Simulation summary

Task: estimate the LDA result for HfTi2C3 [Immm].
Answer: density of states within about 0.2 eV of the Fermi level 0.150 states/eV per atom

Q: What does OFR2 give for tetragonal barium peroxide [I4/mmm] (strained +3% in shear between [001] and [110])?
A: The energy relative to the unstrained cell is 1.391 meV/atom and the shear stress is 0.922 GPa.

Q: What does PBEsol give for MnGeN2 [P63/mmc]?
A: The density is 6.212 g/cm³, the mean distance to the nearest neighbour is 1.931 Å, the lattice constant a is 2.850 Å, the lattice constant c is 11.82 Å and the mean distance from the Mn site to its 6 nearest neighbours is 1.941 Å.
In the lab, MnGeN2 (MgGeN2 type, orthorhombic, Pna21) shows a density of 5.388 g/cm³ (calculated from unit cell).

Task: estimate the r2SCAN result for ordered Mg0.25Cd0.75S0.5Se0.5 [Fmm2].
Answer: mean electronic relative permittivity 5.346 and long-wavelength refractive index (mean over directions) 2.312

Task: estimate the HSE06 result for CuPt2Sc [I4/mmm].
Answer: formation energy -1.0 eV per atom

Task: estimate the PBEsol result for Ca3Sn2O7 [Cmmm] (remark: without LO-TO splitting).
Answer: highest zone-center phonon frequency 845 cm⁻¹

Task: estimate the PBEsol result for BiIn3ZnTe4 [P1].
Answer: hole mass (harmonic mean over directions) 0.253 m_e

Task: estimate the r2SCAN result for CuNi [P-6m2].
Answer: density of states within about 0.2 eV of the Fermi level 0.821 states/eV per atom, mean Fermi velocity 3.621 10⁵ m/s, Drude plasma energy (mean over directions) 5.634 eV, Drude plasma energy (in the basal plane) 5.987 eV, Drude plasma energy (along c) 4.851 eV and resistivity times mean free path, ρλ (mean over directions) 6.686 10⁻¹⁶ Ω m²

Task: estimate the r2SCAN result for ordered SrHf0.5Zr0.5O3 [I4/m].
Answer: mean electron effective mass 0.67 electron masses

Q: What does r2SCAN give for SnHfO4 [Cmmm] ((100)-plane biaxial strain: -2.25%)?
A: The lattice constant a is 6.835 Å, the lattice constant b is 6.665 Å, the lattice constant c is 3.126 Å, the density is 8.424 g/cm³, the mean distance to the nearest neighbour is 2.042 Å and the shortest distance from O to its first shell of neighbours is 2.032 Å.

Task: estimate the optB86b-vdW result for HfPtPd2 [I4/mmm].
Answer: formation energy -0.9 eV per atom

Task: estimate the r2SCAN result for half-Heusler titanium cobalt antimonide [F-43m].
Answer: volume 17 Å³ per atom

Task: estimate the PET-OMat-S (machine-learned potential) result for Zn2Rh3Mo [P4/mmm].
Answer: bulk modulus 194 GPa

Task: estimate the vdW-DF-C09 result for ZnAu2La3 [P4/mmm].
Answer: density of states within about 0.4 eV of the Fermi level 0.938 states/eV per atom

Q: What does PET-OMAD-S (machine-learned potential) give for alpha-cadmium sulphate?
A: The shear modulus (Hill average) is 25.81 GPa, the Young's modulus (Hill average) is 67.62 GPa, the Poisson's ratio (Hill average) is 0.310, the longitudinal speed of sound in a polycrystal is 4.473 km/s, the transverse speed of sound in a polycrystal is 2.348 km/s and the elastic Debye temperature is 338.5 K.

Task: estimate the r2SCAN result for GaCo2Sc3 [P4/mmm] (ε_[001] = -2.4%, uniaxial) (remark: without LO-TO splitting).
Answer: highest zone-center phonon frequency 288 cm⁻¹